DFT results

TiN(111), with a full layer of O in the places of the next N, and H on one O in three versus amorphous SiO2 with 4.1 OH per nm², initial uptake of tricarbonyl(trimethylenemethane)ruthenium after the inhibitor butylphosphonic acid (100 Pa; a layer with a one-molecule gap in each cell wherever it stays), precursor at 10 Pa by transition-state theory on optB88-vdW//r2SCAN+rVV10 (no better than guessing on published processes) (remark: r2SCAN+rVV10 missed its lab check on sticking probabilities; first steps on ideal surfaces, not a film's selectivity; one patch of a glass that a learned potential made; the reference surface relaxed to a lower form; the slab has a lower form; this approach missed its lab check on selectivity; uptake on SiO2 may be too high; uptake on oxidised TiN is rough) => log10 of the uptake rate on oxidised TiN over that on SiO2 (150 °C) 1.9, log10 of the uptake rate on oxidised TiN over that on SiO2 (250 °C) 1.6